Simulation summary

At the r2SCAN+rVV10 + transition-state theory with a kT/h prefactor level, a onefold-coordinated O dangling bond (one Si neighbour) near the interface of SiO2 on Si(001), model 2 (3.4 Å into the amorphous SiO2 from interface 2, total charge 0, reaction: O-H + H′2 → O-H′ + HH′) (remark: one path at one site in one model; the same calculation in HSE06 missed its lab check) shows a log10 of the forward rate constant (s⁻¹) from the ZPE-corrected barrier at 125 °C of -18.0, a log10 of the forward rate constant (s⁻¹) from the ZPE-corrected barrier at 400 °C of -5.2, a decadic logarithm of the ZPVE-corrected rate constant of the reverse reaction in s⁻¹ at 125 °C of -18.5 and a decadic logarithm of the ZPVE-corrected rate constant of the reverse reaction in s⁻¹ at 400 °C of -5.4.
At the HISS + transition-state theory with a kT/h prefactor level, V_O defect in the interface region of a-SiO2 on a-InGaZnO4, interface model 2 (1.8 Å into the amorphous SiO2 from interface 1, total charge 0, reaction: Si-Si + H2 → Si-H + H-Si) (remark: one path at one site in one model; may include a change elsewhere in the stack; not checked against measurements) shows a log10 of the forward rate constant (s⁻¹) from the ZPE-corrected barrier at 125 °C of -8.7, a log10 of the forward rate constant (s⁻¹) from the ZPE-corrected barrier at 400 °C of 0.3, a decadic logarithm of the ZPVE-corrected rate constant of the reverse reaction in s⁻¹ at 125 °C of -33.9 and a decadic logarithm of the ZPVE-corrected rate constant of the reverse reaction in s⁻¹ at 400 °C of -14.5.
At the LC-ωPBE + transition-state theory with a kT/h prefactor level, a silicon dangling bond with one germanium and two silicon neighbors close to the interface of nitrided SiO2 on Si0.75Ge0.25(110) coherently strained to silicon (0.6 Å into the Si0.75Ge0.25 from interface 1, total charge 0, reaction: Si• + H2 → Si-H + H) (remark: one path at one site in one model; the released atom ends up bonded, not free; an end point may not be fully relaxed; more than one step, with one saddle converged; the same calculation in HSE06 missed its lab check) shows a log10 of the forward rate constant (s⁻¹) from the ZPE-corrected barrier at 125 °C of 2.4 and a log10 of the forward rate constant (s⁻¹) from the ZPE-corrected barrier at 400 °C of 6.9.
At the r2SCAN + transition-state theory with a kT/h prefactor level, a Si dangling bond back-bonded to three C atoms near the interface of SiO2 on the polar faces of 4H-SiC (model 3) (0.6 Å into the 4H-SiC from interface 1, the Si face, (0001), of 4H-SiC against SiO2, total charge 0, reaction: Si• + H2 → Si-H + H) (remark: one path at one site in one model; the released atom ends up bonded, not free; the reactants have a lower arrangement; the same calculation in HSE06 missed its lab check) shows a log10 of the forward rate constant (s⁻¹) from the ZPE-corrected barrier at 125 °C of 9.3 and a log10 of the forward rate constant (s⁻¹) from the ZPE-corrected barrier at 400 °C of 11.0.